Within PET-OMat-S (machine-learned potential), HfAlNbN3 (P3m1) is found to have a lowest optical phonon frequency at Γ (imaginary shown as negative) of 133.9 cm^-1.
MgBi2Te4 (R-3m) was studied in optPBE-vdW, where its lowest optical phonon frequency at Γ (imaginary shown as negative) equals 27.41 cm^-1.
Within MACE-MPA-0 (machine-learned potential), SrRh2Se6 (P-31m) is found to have a lowest optical phonon frequency at Γ (imaginary shown as negative) of -36.27 cm^-1.
Nb5MoRu4 (P4/mmm) was studied in SevenNet-l3i5 (machine-learned potential), where its lowest optical phonon frequency at Γ (imaginary shown as negative) equals -46.04 cm^-1.